DFT results

Calculations on polar orthorhombic Hf0.5Zr0.5O2 (space group 29) with cation-site Tm at 6.25% and compensating O vacancies on 1.56% of the O sublattice (stress-free, one quasi-random Hf15Zr15Tm2O63 cell, uniform polarization reversal through the tetragonal structure) with PBEsol (remark: the same calculation in r2SCAN+rVV10 missed its lab check; real films switch at far lower fields) yield an intrinsic coercive field from the path's steepest slope (forward) of 10.2 MV/cm and an intrinsic coercive field from the path's steepest slope (backward) of 8.8 MV/cm.
Calculations on Sr and Si co-doped wurtzite GaN (4.17% and 4.17% of cation sites, respectively) (stress-free, one quasi-random Ga44Sr2Si2N48 cell, uniform polarization reversal through the layered hexagonal structure) with PBEsol (remark: the same calculation in r2SCAN+rVV10 missed its lab check; real films switch at far lower fields) yield an intrinsic coercive field from the path's steepest slope (forward) of 42.0 MV/cm and an intrinsic coercive field from the path's steepest slope (backward) of 42.7 MV/cm.
With LDA, we obtain for wurtzite AlN with Li on 12.5% of the cation sites and Si on 25% of the cation sites (stress-free, one quasi-random Al30Si12Li6N48 cell, uniform polarization reversal through the layered hexagonal structure) (remark: the same calculation in r2SCAN+rVV10 missed its lab check; real films switch at far lower fields) an intrinsic coercive field from the path's steepest slope (forward) of 26.3 MV/cm and an intrinsic coercive field from the path's steepest slope (backward) of 26.1 MV/cm.
With LDA, we obtain for polar orthorhombic (Pca21) Hf0.5Zr0.5O2 with Ti on 12.5% of the cation sites ((111) film at +2% biaxial strain, one quasi-random Hf14Zr14Ti4O64 cell, uniform polarization reversal with the polar and spacer layers swapping roles) (remark: the same calculation in r2SCAN+rVV10 missed its lab check; real films switch at far lower fields) an intrinsic coercive field from the path's steepest slope (forward) of 12.4 MV/cm and an intrinsic coercive field from the path's steepest slope (backward) of 13.4 MV/cm.
With LDA, we obtain for wurtzite GaN with Gd on 33.3% of the cation sites ((0001) film at +3% biaxial strain, one quasi-random Ga32Gd16N48 cell, uniform polarization reversal through the layered hexagonal structure) (remark: the same calculation in r2SCAN+rVV10 missed its lab check; real films switch at far lower fields) an intrinsic coercive field from the path's steepest slope (forward) of 22.5 MV/cm and an intrinsic coercive field from the path's steepest slope (backward) of 22.7 MV/cm.
Calculations on polar orthorhombic (Pca21) ZrO2 with Zn on 3.12% of the cation sites and compensating vacancies on 1.56% of the O sites ((111) film at -2% biaxial strain, one quasi-random Zr31ZnO63 cell, uniform polarization reversal with the polar and spacer layers swapping roles) with r2SCAN (remark: the same calculation in r2SCAN+rVV10 missed its lab check; real films switch at far lower fields) yield an intrinsic coercive field from the path's steepest slope (forward) of 6.8 MV/cm and an intrinsic coercive field from the path's steepest slope (backward) of 3.9 MV/cm.
Calculations on Y-substituted wurtzite Al0.67Sc0.33N (16.7% cation-site substitution) ((0001) film at -1% biaxial strain, one quasi-random Al24Sc16Y8N48 cell, uniform polarization reversal through the layered hexagonal structure) with r2SCAN (remark: the same calculation in r2SCAN+rVV10 missed its lab check; real films switch at far lower fields) yield an intrinsic coercive field from the path's steepest slope (forward) of 21.8 MV/cm and an intrinsic coercive field from the path's steepest slope (backward) of 22.4 MV/cm.
With r2SCAN, we obtain for polar orthorhombic Hf0.5Zr0.5O2 (space group Pca2_1) with 6.25% of the cations replaced by La and 3.12% by W (stress-free, one quasi-random Zr15Hf14La2WO64 cell, uniform polarization reversal through the tetragonal structure) (remark: the same calculation in r2SCAN+rVV10 missed its lab check; real films switch at far lower fields) an intrinsic coercive field from the path's steepest slope (forward) of 9.8 MV/cm and an intrinsic coercive field from the path's steepest slope (backward) of 11.2 MV/cm.
With PBEsol, we obtain for O-deficient orthorhombic Pca2_1 Hf0.5Zr0.5O2 with uncompensated vacancies on 3.12% of the O sites ((001) film at -2% biaxial strain, one quasi-random Hf16Zr16O62 cell, uniform polarization reversal through the tetragonal structure) (remark: the same calculation in r2SCAN+rVV10 missed its lab check; real films switch at far lower fields) an intrinsic coercive field from the path's steepest slope (forward) of 15.2 MV/cm and an intrinsic coercive field from the path's steepest slope (backward) of 14.8 MV/cm.
Calculations on polar orthorhombic ZrO2 (space group 29) with cation-site La at 6.25% and compensating O vacancies on 1.56% of the O sublattice ((001) film at +2% biaxial strain, one quasi-random Zr30La2O63 cell, uniform polarization reversal with oxygen crossing the cation planes, through Pbcm) with LDA (remark: the same calculation in r2SCAN+rVV10 missed its lab check; real films switch at far lower fields) yield an intrinsic coercive field from the path's steepest slope (forward) of 13.9 MV/cm and an intrinsic coercive field from the path's steepest slope (backward) of 13.6 MV/cm.
With r2SCAN+rVV10, we obtain for polar orthorhombic (Pca21) ZrO2 with Si on 3.12% of the cation sites and Ti on 3.12% of the cation sites (stress-free, one quasi-random Zr30SiTiO64 cell, uniform polarization reversal through the tetragonal structure) (remark: this method missed its lab check; the polar phase is strongly distorted; real films switch at far lower fields) an intrinsic coercive field from the path's steepest slope (forward) of 10.0 MV/cm and an intrinsic coercive field from the path's steepest slope (backward) of 5.6 MV/cm.
Calculations on polar orthorhombic Hf0.75Zr0.25O2 (space group 29) with cation-site Mg at 3.12% and compensating O vacancies on 1.56% of the O sublattice (stress-free, one quasi-random Hf23Zr8MgO63 cell, uniform polarization reversal with the polar and spacer layers swapping roles) with r2SCAN (remark: the same calculation in r2SCAN+rVV10 missed its lab check; another path to the same state is lower; real films switch at far lower fields) yield an intrinsic coercive field from the path's steepest slope (forward) of 14.6 MV/cm and an intrinsic coercive field from the path's steepest slope (backward) of 11.8 MV/cm.
Calculations on Zn and Ti co-doped wurtzite AlN (16.7% and 16.7% of cation sites, respectively) ((0001) film at -1% biaxial strain, one quasi-random Al32Zn8Ti8N48 cell, uniform polarization reversal through the layered hexagonal structure) with LDA (remark: the same calculation in r2SCAN+rVV10 missed its lab check; real films switch at far lower fields) yield an intrinsic coercive field from the path's steepest slope (forward) of 31.2 MV/cm and an intrinsic coercive field from the path's steepest slope (backward) of 30.3 MV/cm.
Calculations on polar orthorhombic Hf0.5Zr0.5O2 (space group 29) with cation-site Lu at 6.25% and compensating O vacancies on 1.56% of the O sublattice ((111) film at -2% biaxial strain, one quasi-random Hf15Zr15Lu2O63 cell, uniform polarization reversal with the polar and spacer layers swapping roles) with r2SCAN (remark: the same calculation in r2SCAN+rVV10 missed its lab check; real films switch at far lower fields) yield an intrinsic coercive field from the path's steepest slope (forward) of 8.8 MV/cm and an intrinsic coercive field from the path's steepest slope (backward) of 7.5 MV/cm.
Calculations on Y-substituted wurtzite AlN (8.33% cation-site substitution) ((0001) film at +3% biaxial strain, one quasi-random Al44Y4N48 cell, uniform polarization reversal through the layered hexagonal structure) with r2SCAN+rVV10 (remark: this method missed its lab check; real films switch at far lower fields) yield an intrinsic coercive field from the path's steepest slope (forward) of 22.7 MV/cm and an intrinsic coercive field from the path's steepest slope (backward) of 22.5 MV/cm.
Calculations on polar orthorhombic ZrO2 (space group Pca2_1) with 3.12% of the cations replaced by Mg and 3.12% by Mo (stress-free, one quasi-random Zr30MgMoO64 cell, uniform polarization reversal through the tetragonal structure) with r2SCAN+rVV10 (remark: this method missed its lab check; real films switch at far lower fields) yield an intrinsic coercive field from the path's steepest slope (forward) of 7.8 MV/cm and an intrinsic coercive field from the path's steepest slope (backward) of 7.6 MV/cm.